Calculated properties

We ran DD-PBE0 + transition-state theory with r²SCAN prefactors on an O vacancy holding two H in amorphous InGaZnO4 of low density (4.75 g/cm³) (mean over sites) (remark: a learned potential made the glass; not checked against measurements; a larger cell would probably lower r2SCAN's barrier at some sites) and found that its log10 of the lowest-barrier hop rate per second, two H on metals → one H on metal + hydroxyl, charge 0, 100 °C is -5.9, its log10 of the lowest-barrier hop rate per second, two H on metals → one H on metal + hydroxyl, charge 0, 250 °C is -0.4 and its log10 of the lowest-barrier hop rate per second, two H on metals → one H on metal + hydroxyl, charge 0, 400 °C is 2.7.